Simulation summary

According to r2SCAN, V_P^{0} in BaP2O6 (space group P212121, #19) (lattice site 4a (0.04 0.32 0.65), μ_P at the P-rich limit) has a defect formation energy (no ionic relaxation) of 15.30 eV and a change in total magnetization of 1 μ_B. At the r²SCAN+rVV10 level, RbSb2(2 0 -1) surface (space group C2/m, #12) (outermost layer Sb, subsurface Sb and Rb) shows a surface energy γ of 0.45 J/m^2. At the r²SCAN+rVV10 level, the (111) surface of TbSb (space group Fm-3m) (ending in half a plane of Tb over Sb) shows a surface energy γ of 1.64 J/m^2. According to r²SCAN with HSE06 band edges, Cl_O in quartz-type BAsO4 (space group P3121, #152) (Wyckoff site 6c, atomic coordinates 0.13, 0.72, 0.29) has a FWHM at 300 K of the luminescence from hole capture by a centre of charge -1 of 0.79 eV. According to r2SCAN, the (10-12) surface of VS (space group P63/mmc) (ending in S over 2 V, from the bulk band edges) has an E_vac − E_CBM of 3.05 eV. According to r²SCAN+rVV10 with HSE06 band edges, F_O in C6H5K2NaO7 (space group P-1, #2) (2i site at (0.41, 0.09, 0.2), in equilibrium with the host's decomposition products) has a defect formation energy at the valence band maximum (q = +1) of -0.90 eV, a defect formation energy at the valence band maximum (q = 0) of 1.80 eV and a defect formation energy at the valence band maximum (q = -1) of 4.57 eV. According to r2SCAN, a randomly substituted solid solution of Zr0.938Mn0.062O2 (space group P21/c, #14) has an average magnitude of the local Mn spin moment (atomic spheres) of 2.53 μ_B. According to r2SCAN, a randomly substituted solid solution of CaBiRu2O7 (space group Fd-3m, #227) has an average magnitude of the local Ru spin moment (atomic spheres) of 1.16 μ_B. At the HSE06 level, the Al_Ge–H_i center in Ge-I shows a μ_spin(q = 0) of 0 μ_B. According to r²SCAN+rVV10, Rb3SmP2S8(1 0 -1) surface (space group P21, #4) (outermost layer Rb, subsurface S) has a surface relaxation Δz of the outer Rb atoms (relative to the slab center, outward positive) of -0.12 Å. According to r²SCAN with HSE06 band edges, V_Na in Na2HfSi2O7 (space group P-1, #2) (on the 2i (0.24, 0.39, 0.11) site) (remark: further charges may be stable) has a zero-phonon energy for electron capture at a centre of charge 0 of 5.09 eV, a relaxation energy E_rel (electron capture, initial charge 0) of 1.62 eV, a mean phonon energy ħω for electron capture at q = 0 of 68 meV, a lower bound to the Huang-Rhys S factor for electron capture at a centre in charge state 0 of 23.7, a classical electron capture barrier for charge state 0 of 1.87 eV and a vertical emission energy for radiative electron capture by the 0 state of 3.47 eV. According to r²SCAN with HSE06 band edges, Li on Ca's site in Ca2ZrTiSi2O10 (space group P-1) (remark: further charges may be stable) has a PL band width W(300 K) for electron capture by the 0 state of 0.79 eV. According to r2SCAN, Ta3ZnN(0 0 1) surface (space group Cmcm, #63) (outermost layer TaZn, subsurface Ta) has a work function φ of 4.49 eV. According to r2SCAN, the Ge_Zr–V_O center in monoclinic ZrO2 has a (+2/0) defect level above the top of the valence band of 2.33 eV, a (0/-1) defect level above the top of the valence band of 3.35 eV and a (-1/-2) defect level above the top of the valence band of 3.86 eV. At the r²SCAN with HSE06 band edges level, Cr_In in rhombohedral In2O3 shows a number of singly occupied orbitals in the +3 charge state of 0.00, a number of singly occupied orbitals in the +2 charge state of 1, a number of singly occupied orbitals in the +1 charge state of 2 and a number of singly occupied orbitals in the 0 charge state of 3. According to DD-RSH-CAM, Sn_In in Cu2InGaS4 (space group I-4, #82) has a (+1/0) defect level above the top of the valence band of 1.80 eV, a (+1/0) defect level below the bottom of the conduction band of 0.43 eV, a (0/-1) defect level above the top of the valence band of 2.04 eV and a (0/-1) defect level below the bottom of the conduction band of 0.19 eV. At the r2SCAN level, C40 CrSi2(10-10) surface (outermost layer Cr, subsurface 2 Si) shows a work function φ of 3.84 eV. In the lab, CrSi2 (C40, P6222) shows a work function of 3.9 eV. At the r2SCAN level, In3GaO6(10-11) surface (space group R-3, #148) (outermost layer half a layer of Ga, subsurface O) shows a height of occupied surface states above the valence-band maximum (VBM) of 1.08 eV and an isotropic surface stress f (tensile positive) of 0.8 N/m. According to r2SCAN, Sr6Cr2RuO12(1 1 0) surface (space group C2/m, #12) (outermost layer Sr, subsurface O, CrO, O, Sr, O, Sr, O and RuO) has a work function φ of 2.82 eV. According to r²SCAN+rVV10, C5H10CuO6(0 0 1) surface (space group P21, #4) (outermost layer O, subsurface 2 H, from the bulk band edges) has an IP of 6.43 eV. At the r2SCAN level, a self-localized hole in α-Mg2V2O7 (space group P21/c, #14) shows a trapping energy of 0.53 eV, an Et − Ev of 1.36 eV, a strain energy of the distorted lattice of 0.83 eV and a hopping activation energy Ea of 0.21 eV. At the CCSD(T) embedded in RPA+ level, Br hopping between interstitial positions in zinc blende GaSb (+1 charge state) (remark: The final single points moved r2SCAN's barrier by -0.14 eV, so it depends on the k-points, or on which electronic state a run finds; not checked against measurements) shows an Em (3D) of 1.16 eV. At the r²SCAN with HSE06 band edges level, N_O in TiSn7O16 (space group Immm, #71) (Wyckoff position 8l (0, 0.19, 0.12)) (remark: further charges may be stable) shows a 0–0 transition energy for hole capture starting from charge state -1 of 2.14 eV, a relaxation energy for hole capture in charge state -1 of 1.07 eV, an avg. phonon energy (h⁺ capture at q = -1) of 60 meV, a lower-bound Huang-Rhys factor for capture of a hole by the defect with charge -1 of 17.8, a classical NMP hole-capture barrier (initial charge state -1) of 0.26 eV and a photoluminescence peak energy for radiative recombination of a valence-band hole with the defect in charge state -1 of 1.07 eV. At the r2SCAN level, V_Fe^{0} in Ca2FeAlPO3 (space group P4/nmm, #129) (iron-rich environment) shows a defect formation energy of 1.15 eV. At the r²SCAN with HSE06 band edges level, V_Br in BiCdS2Br (space group C2/m, #12) (optimal growth conditions for forming the defect) (remark: further charges may be stable) shows a defect formation energy at the valence band maximum (q = +1) of -0.91 eV and a defect formation energy at the valence band maximum (q = -1) of 3.44 eV. According to r²SCAN with HSE06 band edges, V_N in ZnAlON (space group Pmc21, #26) (equilibrated with the crystal's decomposition phases) (remark: further charges may be stable) has a formation energy (EF = Eg/2) of 2.97 eV. According to HSE06, Mg3MnO2(BO3)2(1 0 0) surface (space group C2/m, #12) (outermost layer O, subsurface Mg, O and B, from the bulk band edges) has an E_vac − E_CBM of 4.85 eV. At the r2SCAN level, Sr3ZnNb2O9(01-11) surface (space group P-3m1, #164) (outermost layer ZnNb2O6, subsurface Sr3O3, from the bulk band edges) shows an IP of 6.22 eV. According to r2SCAN, BeGeN2(1 1 0) surface (space group Pna21, #33) (outermost layer GeN, subsurface GeN and BeN, from the bulk band edges) has an E_vac − E_CBM of 2.38 eV. According to r²SCAN with HSE06 band edges, Al_Si in GeSi2O6 (space group C2/c, #15) (remark: further charges may be stable) has a number of singly occupied orbitals in the 0 charge state of 1 and a number of singly occupied orbitals in the -1 charge state of 0.00. At the HSE06 level, Cd4Te3S(0 1 0) surface (space group Pmm2, #25) (outermost layer CdS, subsurface CdTe, from the bulk band edges) shows an E_vac − E_CBM of 4.32 eV. According to r2SCAN, Y3Sc3NiTe2(11-20) surface (space group P-62m, #189) (outermost layer Sc, subsurface 2 Y) has a work function φ of 3.43 eV.